Calculated properties

Within LDA, Ti2SSe2Te [P3m1] (+3% biaxial strain in the (0001) plane) (remark: doubtful) is found to have a DOS near EF (about ±0.2 eV) of 0.525 states/eV per atom.